DFT results

formula, case, method, remark, segregation energy from the film's middle (negative if favorable) [eV per Ca]
"m-Hf0.5Zr0.5O2 (001) slab in vacuum (P21/c, 6 cation layers)", "planes alternating Hf and Zr, 2×1 in-plane supercell, unpassivated, 1 Ca substituting Hf plus 1 O vacancy per 53 Å² surface cell, dopants in the top cation layer at the lower-vacuum-level face of the undoped film", PBEsol on r2SCAN+rVV10 geometries, the same calculation in r2SCAN+rVV10 missed its lab check, -1.991
"wurtzite ZnO (0001) slab model (space group P63mc, 7 cation layers, no substrate)", "2×2 surface cell, positive face with 2 OH⁻ added, negative face with 2 H⁺ added, 1 Ca replacing Zn per 36 Å² cell, located in the positive face's outermost cation layer", r2SCAN on r2SCAN+rVV10 geometries, the same calculation in r2SCAN+rVV10 missed its lab check, -1.234